At the HSE06 level, a neutral Li vacancy defect in LiLuNiSn (F-43m, No. 216) (32-atom simulation cell, with respect to the elemental phases) (remark: doubtful: it includes the strain energy of another functional's geometry) shows an E_f of 0.14 eV. At the HSE06+SOC level, CsMnBiCl6 (P312) shows a computed max. energy gap near E_F of 3.788 eV, a computed occupied-unoccupied gap of 3.788 eV, a largest atomic spin magnetic moment of 4.575 μB and a maximum on-site orbital magnetic moment (absolute value) of 0.001 μB. At the r2SCAN+SOC level, the (11-20) facet of La2Au6Al (P-3m1, No. 164) (t_film = 9.4 Å) (remark: doubtful: it includes the strain energy of another functional's geometry) shows a surface energy γ of 0.94 J m⁻². At the WC level, the (001) facet of HfTiGe (I4/mmm, No. 139) (t_film = 22.1 Å) shows a WF of 3.06 eV. At the BLYP level, the (010) facet of Sc2MnFeCGe2 (Cm, No. 8) (t_film = 3.7 Å) shows a WF of 3.64 eV. At the r2SCAN+rVV10 level, Zr substituting for Hf in Hf2NbPd9 (P4/mmm) (1 in 4) shows a ΔE_sub of 0.18 eV. According to r2SCAN, MnPt6Ni5 (P2/m, No. 10) has a total magnetic moment per atom of 0.84 Bohr magnetons per atom. At the BEEF-vdW level, a neutral Y self-interstitial in Y4InS2 (P21/m, No. 11) (28-atom simulation cell, with respect to the elemental phases) (remark: doubtful: it includes the strain energy of another functional's geometry) shows an E_f of 3.57 eV.